DFT results

Q: What does r2SCAN+rVV10 give for a MoSe2(0001)/Sr4P2O(001) stack?
A: The work of separation is 0.498 J/m², the shortest distance across is 3.14 Å and the interface dipole is 1.05 eV.

Q: What does r2SCAN+rVV10 with HSE06 band edges give for Fe3O4(110)/InP(110) (remark: this method failed a lab check: a barrier's change between two metals on one substrate)?
A: The electron barrier is 0.792 eV and the hole barrier is 0.590 eV.

Q: What does r2SCAN meta-GGA give for Zr2S [P63/mmc]?
A: The bulk modulus is 125 GPa.

Q: What does r2SCAN+rVV10 give for Mo(110)/Sn-ended 211 MAX-type Zr2SnC(0001)?
A: The work of separation is 3.58 J/m², the work of adhesion (at most twice the metal's surface energy) is 3.58 J/m², the contact angle is 86.4 degrees and the spacing is 2.34 Å.

Task: estimate the HSE06 + spin-orbit coupling result for In0.5625Al0.125Ga0.3125As/InAs0.625P0.375 on InP(001).
Answer: electron barrier from the first layer into the second -0.0638 eV, hole barrier from the first layer into the second -0.00974 eV, calculated first layer's gap 0.771 eV and calculated second layer's gap 0.697 eV

Q: What does r2SCAN+rVV10 give for P-3m1 BaMg2Bi2(0001) on Pnnm CaBr2(110)?
A: The work of separation is 0.266 J/m², the shortest distance across is 2.71 Å and the interface dipole is 0.0887 eV.

Task: estimate the a dielectric-dependent hybrid + spin-orbit coupling result for the SrGeO3/Na0.5Ag0.5TaO3 heterojunction grown on SrGeO3(001).
Answer: hole barrier from the first layer into the second -0.703 eV, calculated first layer's gap 2.57 eV and calculated second layer's gap 3.15 eV

Task: estimate the r2SCAN+rVV10 result for Fm-3m Pt(111) on Cmce KO(111) (remark: this method failed a lab check: work of separation).
Answer: work of separation 0.743 J/m²